Calculated properties

The (11-20) surface of PdPt2Te3 in P63/mmc was studied in r2SCAN+rVV10, where its work function φ equals 4.73 eV.
The (131) surface of LaSiSb in Cmcm was studied in r2SCAN meta-GGA, where its work function φ equals 3.61 eV.
Within r2SCAN meta-GGA, the (110) surface of Zr5Mo intermetallic in C2/m, #12 is found to have a work function φ of 3.25 eV.
The (0001) surface of platinum telluride (Pt2Te3) in R-3m, #166 was studied in r2SCAN+rVV10, where its work function φ equals 4.67 eV.
The (10-11) surface of TiAl5 intermetallic in P6_322, #182 was studied in r2SCAN meta-GGA, where its work function φ equals 4.24 eV.
Within r2SCAN meta-GGA, Zr4CN3 (01-12) in P-3m1, #164 is found to have a work function φ of 3.63 eV.
ytterbium telluride (100) in Fm-3m, #225 was studied in r2SCAN+rVV10, where its work function φ equals 2.93 eV.
Within r2SCAN meta-GGA, the (11-20) surface of Mn3CoNi2 in P-3m1 is found to have a work function φ of 4.45 eV.
Within r2SCAN meta-GGA, the (211) surface of FePtAl2 intermetallic in P4/mmm, #123 is found to have a work function φ of 4.58 eV.
Within r2SCAN meta-GGA, the (110) surface of HfTiNb2 intermetallic in F-43m, #216 is found to have a work function φ of 4.33 eV.
The (221) surface of Fe3Sn intermetallic in Pm-3m, #221 was studied in r2SCAN meta-GGA, where its work function φ equals 4.37 eV.
Within r2SCAN meta-GGA, the (130) surface of Hf2TiIr3Zn3 intermetallic in Cmcm, #63 is found to have a work function φ of 4.08 eV.